{"compound": "F3 Lu1 (11-20) surface", "space_group": "#164", "system": "5.8 Å thick film", "method": "hybrid DFT (HSE06)", "theoretical band gap [eV]": 8.41}
{"compound": "Ca1 F4 Zn1", "space_group": "#88", "method": "DFT (PBEsol)", "theoretical largest energy gap near the Fermi level [eV]": 4.982, "theoretical highest occupied to lowest unoccupied eigenvalue gap [eV]": 4.982}
{"compound": "Hf1 S2 Se2 Zr1", "space_group": "#6", "method": "DFT (PBE)", "theoretical largest energy gap near the Fermi level [eV]": 0.631, "theoretical highest occupied to lowest unoccupied eigenvalue gap [eV]": 0.631}
{"compound": "Ti2SSe2Te", "space_group": "P-3m1", "system": "P substituting for Se (site 1 of 2), 25% P", "method": "PBE+D3(BJ)", "⟨dNN⟩ (dopant site, 3-fold coordination) [Å]": 2.384, "relative change in mean atomic volume [%]": -3.182}